DFT results

At the r²SCAN level, Rb2Hg3ZnF12 (R-3m) shows a distance between the nearest zinc and fluorine atoms of 1.97 Å, a distance between the nearest mercury and fluorine atoms of 2.16 Å and a distance between the nearest rubidium and fluorine atoms of 2.99 Å.
According to r²SCAN+U, MoCd₂NaF₈ (No. 65) has a distance between the nearest molybdenum and fluorine atoms of 2.06 Å, a distance between the nearest sodium and fluorine atoms of 2.17 Å and a distance between the nearest cadmium and fluorine atoms of 2.19 Å.
According to r²SCAN, ZrRuPdAl (F-43m) has a distance between the nearest ruthenium and aluminum atoms of 2.74 Å, a distance between the nearest zirconium and palladium atoms of 2.74 Å and a distance between the nearest zirconium and ruthenium atoms of 2.74 Å.
At the r²SCAN level, AuAg₄Mg₅ (No. 123) shows a distance between the nearest magnesium and gold atoms of 2.82 Å and a distance between the nearest magnesium and silver atoms of 2.86 Å.
At the r²SCAN+rVV10 level, IrSr₂N (No. 123) shows a distance between the nearest iridium and nitrogen atoms of 1.88 Å and a distance between the nearest strontium and nitrogen atoms of 2.68 Å.
According to r²SCAN, Ni₁₂Mg₂P₇ (No. 174) has a distance between the nearest nickel and phosphorus atoms of 2.16 Å and a distance between the nearest magnesium and phosphorus atoms of 2.77 Å.
According to r²SCAN, CoYGe₂ (No. 63) has a distance between the nearest cobalt and germanium atoms of 2.24 Å and a distance between the nearest yttrium and germanium atoms of 3.09 Å.
According to r²SCAN+rVV10, ThZnBa₂Te₅ (No. 36) has a distance between the nearest zinc and tellurium atoms of 2.58 Å, a distance between the nearest thorium and tellurium atoms of 3.08 Å and a distance between the nearest barium and tellurium atoms of 3.41 Å.
According to r²SCAN+rVV10, V₄SiTe₄ (No. 55) has a shortest Si–Si bond length of 2.29 Å, a distance between the nearest vanadium and silicon atoms of 2.45 Å and a distance between the nearest vanadium and tellurium atoms of 2.68 Å.
According to r²SCAN, RuMnBaP₂ (No. 119) has a distance between the nearest manganese and phosphorus atoms of 2.34 Å, a distance between the nearest ruthenium and phosphorus atoms of 2.34 Å and a distance between the nearest barium and phosphorus atoms of 3.37 Å.
According to r²SCAN, Zn₃Pt₄Ti (No. 51) has a distance between the nearest platinum and zinc atoms of 2.68 Å and a distance between the nearest titanium and platinum atoms of 2.69 Å.
According to r²SCAN, NiEr₃Si₃ (No. 12) has a distance between the nearest nickel and silicon atoms of 2.36 Å, a shortest Si–Si bond length of 2.48 Å and a distance between the nearest erbium and silicon atoms of 2.88 Å.
At the r²SCAN+U level, MnGeTeO6 (P-31c) shows a distance between the nearest germanium and oxygen atoms of 1.90 Å, a distance between the nearest tellurium and oxygen atoms of 1.93 Å and a distance between the nearest manganese and oxygen atoms of 2.24 Å.
According to r²SCAN, IrNa₃F₆ (No. 14) has a distance between the nearest iridium and fluorine atoms of 2.01 Å and a distance between the nearest sodium and fluorine atoms of 2.20 Å.
At the r²SCAN level, BiMnIn2S6 (P-1) shows a distance between the nearest manganese and sulfur atoms of 2.37 Å, a distance between the nearest indium and sulfur atoms of 2.46 Å and a distance between the nearest bismuth and sulfur atoms of 2.72 Å.
According to r²SCAN+rVV10, Tl₄SeClF (No. 11) has a distance between the nearest thallium and fluorine atoms of 2.45 Å, a distance between the nearest thallium and selenium atoms of 2.97 Å and a distance between the nearest thallium and chlorine atoms of 3.13 Å.
According to r²SCAN, Al₉Ir₃Sr₂ (No. 15) has a distance between the nearest iridium and aluminum atoms of 2.58 Å and a distance between the nearest strontium and aluminum atoms of 3.09 Å.
According to r²SCAN, In₅Zn₂Y₄ (No. 10) has a shortest Zn–Zn bond length of 2.56 Å, a distance between the nearest zinc and indium atoms of 2.86 Å, a distance between the nearest yttrium and zinc atoms of 3.03 Å and a shortest In–In bond length of 3.04 Å.
At the r²SCAN level, Ir₃Mn (No. 25) shows a shortest Ir–Ir bond length of 2.68 Å and a distance between the nearest manganese and iridium atoms of 2.68 Å.
According to r²SCAN, Cu₂RhNi₅ (No. 71) has a shortest Cu–Cu bond length of 2.51 Å, a shortest Ni–Ni bond length of 2.51 Å and a distance between the nearest nickel and rhodium atoms of 2.51 Å.
At the r²SCAN+rVV10 level, C₁₄H₁₃NOS (No. 4) shows a distance between the nearest hydrogen and oxygen atoms of 0.97 Å, a distance between the nearest carbon and hydrogen atoms of 1.08 Å, a distance between the nearest carbon and nitrogen atoms of 1.28 Å, a shortest C–C bond length of 1.37 Å and a distance between the nearest carbon and sulfur atoms of 1.71 Å.
According to r²SCAN+rVV10, InCuCsCl₆ (No. 5) has a distance between the nearest copper and chlorine atoms of 2.29 Å, a distance between the nearest indium and chlorine atoms of 2.45 Å and a distance between the nearest cesium and chlorine atoms of 3.39 Å.
According to r²SCAN, ordered Ba₀.₅Sr₁.₅Si (No. 26) has a distance between the nearest strontium and silicon atoms of 3.16 Å and a distance between the nearest barium and silicon atoms of 3.36 Å.
According to r²SCAN, IrNiCaP₂ (No. 119) has a shortest P–P bond length of 2.30 Å, a distance between the nearest iridium and phosphorus atoms of 2.34 Å, a distance between the nearest nickel and phosphorus atoms of 2.34 Å and a distance between the nearest calcium and phosphorus atoms of 3.03 Å.
According to r²SCAN, Ga₉Ir₂Mg₃ (No. 71) has a shortest Ga–Ga bond length of 2.55 Å, a distance between the nearest iridium and gallium atoms of 2.58 Å, a distance between the nearest magnesium and iridium atoms of 2.84 Å and a distance between the nearest magnesium and gallium atoms of 2.94 Å.
According to r²SCAN, ZnRh₄Hf₃ (No. 123) has a distance between the nearest hafnium and rhodium atoms of 2.76 Å and a distance between the nearest rhodium and zinc atoms of 2.77 Å.
According to r²SCAN, Sr2Sc2Ge2O (I4/mmm) has a distance between the nearest scandium and oxygen atoms of 2.20 Å, a distance between the nearest strontium and oxygen atoms of 2.79 Å and a distance between the nearest scandium and germanium atoms of 2.92 Å.
At the r²SCAN+rVV10 level, K₃Cs₃GeI₈ (No. 166) shows a distance between the nearest germanium and iodine atoms of 3.06 Å, a distance between the nearest potassium and iodine atoms of 3.48 Å and a distance between the nearest cesium and iodine atoms of 3.77 Å.
At the r²SCAN level, TiZr₂Sc₆ (No. 136) shows a distance between the nearest scandium and zirconium atoms of 3.10 Å and a distance between the nearest scandium and titanium atoms of 3.14 Å.
At the r²SCAN level, Rb₅Pu₂O₁₂ (No. 2) shows a shortest O–O bond length of 1.32 Å, a distance between the nearest plutonium and oxygen atoms of 1.86 Å and a distance between the nearest rubidium and oxygen atoms of 2.75 Å.
According to r²SCAN, Na₃AgN₄O₁₂ (No. 155) has a distance between the nearest nitrogen and oxygen atoms of 1.25 Å, a distance between the nearest sodium and oxygen atoms of 2.33 Å and a distance between the nearest silver and oxygen atoms of 2.51 Å.
At the r²SCAN level, PmO₃H₃ (No. 176) shows a distance between the nearest oxygen and hydrogen atoms of 0.96 Å and a distance between the nearest promethium and oxygen atoms of 2.49 Å.